{"formula": "Pt", "sg": "Fm-3m", "xc": "LDA", "electronic DOS in a window of about ±0.2 eV centered on the Fermi energy [states/eV per atom]": 1.721, "average Fermi velocity [10⁵ m/s]": 4.475}
{"formula": "MnCuCaGe2", "sg": "I-4m2", "xc": "PET-OMat-S (machine-learned potential)", "elastic tensor component C44 [GPa]": 45.36, "ν (Hill average)": 0.257, "aggregate compressional wave velocity VP [km s⁻¹]": 4.729, "transverse acoustic velocity vT in polycrystalline form [km s⁻¹]": 2.705, "ΘD (elastic) [K]": 340.6}
{"formula": "Pd2TiSc", "sg": "P4/mmm", "xc": "GGA-PBEsol", "min. optical phonon freq. at Γ (imag. as negative) [1/cm]": 89.14}
{"formula": "Mo2VB2", "sg": "P4/mbm", "xc": "HSE06", "V/N [Å³ per atom]": 11}
{"formula": "Zn5S3SeTe", "sg": "R3m", "case": "+1.5% biaxial strain in the (10-10) plane", "xc": "PET-OMat-S (machine-learned potential)", "remark": "without LO-TO splitting", "maximum zone-center phonon frequency (no LO-TO splitting) [1/cm]": 308}
{"formula": "AlIn2Ir3", "sg": "P4/mmm", "case": "+2.4% biaxial strain in the (001) plane", "xc": "r²SCAN", "strain perpendicular to the (001) plane [%]": -2.733}
{"formula": "Mg5SrAs4", "sg": "P-3m1", "xc": "GGA-PBEsol", "remark": "without LO-TO splitting", "maximum zone-center phonon frequency (no LO-TO splitting) [1/cm]": 281}
{"formula": "D022 TiAl3", "sg": "I4/mmm", "xc": "HSE06", "V/N [Å³ per atom]": 16}
{"formula": "SnMgS3", "sg": "R-3", "xc": "r2SCAN+SOC", "remark": "doubtful: it includes the strain energy of another functional's geometry", "E_f [eV/atom]": -0.9}
{"formula": "Bi2O2Te (bismuth oxytelluride)", "sg": "I4/mmm", "case": "+2% uniaxial strain along [001]", "xc": "PET-MAD-S 1.6 (machine-learned potential)", "strain energy [meV atom⁻¹]": 2.097, "uniaxial normal stress (compression negative) [GPa]": 1.649}
{"formula": "ZnAu3", "sg": "P4/mmm", "xc": "PET-OMAD-S (machine-learned potential)", "min. optical phonon freq. at Γ (imag. as negative) [1/cm]": 62.03}
{"formula": "Be2SrPAs", "sg": "I4mm", "xc": "rSCAN", "remark": "doubtful: it includes the strain energy of another functional's geometry", "E_f [eV/atom]": -0.8}